Ba2AgZn6Ga (C2/m, No. 12) by DFT-r2SCAN -> Ga-site V_zz 3.29 ×10²¹ V/m², electric field gradient asymmetry η at the gallium nucleus 0.41, absolute value of eQV_zz/h at the gallium nucleus 13.6 MHz, highest nuclear quadrupole resonance frequency of gallium 6.99 MHz
Y2IrPdGa4 (Amm2, No. 38) by DFT-r2SCAN -> Pd-site V_zz 6.06 ×10²¹ V/m², electric field gradient asymmetry η at the palladium nucleus 0.22, absolute value of eQV_zz/h at the palladium nucleus 96.7 MHz, highest nuclear quadrupole resonance frequency of palladium 28.7 MHz
Ba2Mg3In5 (P-4m2, No. 115) by DFT-r2SCAN -> Ba-site V_zz 2.50 ×10²¹ V/m², electric field gradient asymmetry η at the barium nucleus 0.99, absolute value of eQV_zz/h at the barium nucleus 14.3 MHz, highest nuclear quadrupole resonance frequency of barium 8.23 MHz
Y2Ru2Ge (C2/c, No. 15) by DFT-r2SCAN -> Ge-site V_zz -10.4 ×10²¹ V/m², electric field gradient asymmetry η at the germanium nucleus 0.06, absolute value of eQV_zz/h at the germanium nucleus 49.1 MHz, highest nuclear quadrupole resonance frequency of germanium 8.19 MHz